Calculated properties

At the transition-state theory on r2SCAN+rVV10 level, the reaction SnH2* → SnH* + H* (decomposition of an adsorbed fragment; the group's H moves to a surface Ge atom that is bonded to its site) bridging neighbouring atoms of two dimers in one row (Ge and Ge) on otherwise bare Si(001) 2×1 surface whose outermost layer is Ge (in-plane supercell area of 2.36 nm²) (remark: this method missed its lab check on barriers; the reference surface relaxed to a lower form) shows a base-10 logarithm of the rate constant in s⁻¹ for crossing the activation barrier at 400 °C of 9.0, a base-10 logarithm of the rate constant in s⁻¹ for crossing the activation barrier at 600 °C of 9.8, a base-10 logarithm of the rate constant in s⁻¹ for crossing the activation barrier at 800 °C of 10.4 and a base-10 logarithm of the rate constant in s⁻¹ for crossing the activation barrier at 1000 °C of 10.7.